1. cesium magnesium bromide Cs4MgBr6 (No. 140): r2SCAN magnetic moment per atom 0.00 μ_B/atom
2. barium zirconium oxide Ba3Zr2O7 (No. 139): r²SCAN with independent particles and HSE06's gap, where absorption reaches 1 per μm (remark: by direct transitions alone, 0.50 eV above the indirect gap) E(α = 1 μm⁻¹) 5.19 eV
3. rubidium iridium sulfide RbIrS2 (No. 166), temperature: 300: Boltzmann equation in r²SCAN average lattice thermal conductivity at 300 K from the Boltzmann transport equation with r2SCAN 10.78 W/(m·K)
4. Ca2Cu2Br (P63/mmc), wavelength: 633, thickness: 10: r²SCAN+rVV10, for the best-conducting or the mean polarisation lowest plasmon energy for the electric field along the most conductive direction or averaged over directions 9.48 eV
5. indium sulfide InS (No. 58): r²SCAN, quasi-harmonic to first order r²SCAN orientation-averaged coefficient of linear thermal expansion at 300 K 7.0 ppm/K, linear thermal expansivity α averaged from 300 K to 1000 K using the r2SCAN meta-GGA 7.2 ppm/K, average Grüneisen parameter at 300 K (r2SCAN) 0.26, coefficient of thermal expansion α_a in the a direction at 300 K calculated with r2SCAN -2.9 ppm/K, axial thermal expansivity along b at T = 300 K from r²SCAN 11.7 ppm/K, α_c (300 K, r²SCAN) 12.1 ppm/K
6. I3Li6N (No. 148): HSE06+D3 volume per atom 19.6 Å³/atom
7. Li-Mg-Cd compound Li2MgCd (No. 225): r2SCAN α_sol (flat surface) 21 %, LSPR quality factor −ε′/ε″ (λ = 250 nm) 1.66, reflectance R at λ = 250 nm 65 %, visible light transmission (VLT) at 10 nm film thickness 26 %, absolute reflectance anisotropy between polarizations at 250 nm 0 points, ratio of the second-largest to the largest principal plasma energy 1
8. Ga2AlN3 (Pmn21): r²SCAN with spin-orbit coupling valley splitting at the valence band maximum (r2SCAN) 0.000 meV